Simulation summary

Crystal & Symmetry & Theory & Atomic volume [A^3/atom] \\
\hline
Ge$_2$HfSi$_2$Ti$_3$ & Pm, no. 6 & r2SCAN & 15.9 \\
Ga2PAs & P-4m2 & PW91 & 22.7 \\